First-principles data

Within PBEsol, CsBe4As3 in P4/mmm, #123 ([001] axis strained uniaxially by +3%) is found to have a hole eff. mass (directional harmonic avg.) of 0.248 m_0, a strain energy per atom of 3.376 meV/atom and an applied uniaxial stress (σ > 0 for tension) of 1.978 GPa.